DFT results

Within DFT-PBE, VNb<sub>2</sub>GeSi<sub>5</sub> (space group I4mm) is found to have an energy of formation of -0.38 eV/atom.
TaGa3 (space group I4/mmm) was studied in PET-OMAD-S (machine-learned potential), where its lowest optical phonon at the zone centre (negative if imaginary) equals 95.38 cm⁻¹.
Within DFT-PBE, MnNbSi2 (space group P21) (remark: doubtful: it includes the strain energy of another functional's geometry) is found to have an energy of formation of -0.34 eV/atom.
Within DFT-PBE, FeAg<sub>3</sub> (space group Pm-3m) (with the lattice vectors of AlAg<sub>3</sub>) (remark: without LO-TO splitting) is found to have a top optical phonon of 164 cm-1.
ordered Sn<sub>0.75</sub>Si<sub>1.25</sub>GeC (space group Pm) was studied in DFT-PBE (remark: doubtful: it includes the strain energy of another functional's geometry), where its energy of formation equals 0.40 eV/atom.
Within DFT (r2SCAN), TiPt3 (space group Pm-3m) (on the lattice of TiCo3) (remark: doubtful) is found to have a density of states within about 0.2 eV of the Fermi level of 0.336 states/eV per atom.
Fe<sub>4</sub>N (space group Pm-3m) (ε_[001] = -0.5%, uniaxial) was studied in SevenNet-0 (machine-learned potential), where its energy relative to the unstrained cell equals 0.293 meV/atom and its uniaxial stress, positive in tension equals -1.867 GPa.
Fe<sub>2</sub>Co<sub>3</sub>Ni<sub>3</sub> (space group Pmc2<sub>1</sub>) (under +5.4% shear between [001] and [010]) was studied in MACE-MPA-0 (machine-learned potential), where its energy relative to the unstrained cell equals 5.188 meV/atom and its shear stress equals 2.811 GPa.
Within DFT-PBEsol, Bi<sub>2</sub>FeAlO<sub>6</sub> (space group P4/mmm) (under an applied pressure of 3 GPa) (remark: doubtful) is found to have a net moment of 0.23 μB/atom.
InGa<sub>2</sub>Al<sub>3</sub>As<sub>6</sub> (space group Cm) (-1.5% isotropic strain within the (001) plane) was studied in PET-OMat-S+D3(BJ) (machine-learned potential), where its volume equals 23.2 Å³/atom.
Within DFT (r2SCAN), a 2D form of BiSbTe<sub>3</sub> (remark: doubtful) is found to have an ionization energy of 5.37 eV.
Within DFT-PBEsol, B2 ZrRu (space group Pm-3m) is found to have a density of states within about 0.2 eV of the Fermi level of 0.312 states/eV per atom and a mean Fermi velocity of 6.664 10⁵ m/s.